First-principles data

formula  case  method  remark  E(+5/+4) − EV in bixbyite In2O3 [eV]
an O vacancy with added N near the interface of amorphous Al2O3 on bixbyite In2O3(001)  2.4 Å into the bixbyite In2O3 from interface 1  TASK  one site in one model; the passivant doesn't stay bonded at the defect; the defect moves or rebonds away from this site; includes a wider rearrangement of the stack; an unsure charge correction; the same calculation in HSE06 missed its lab check  0.37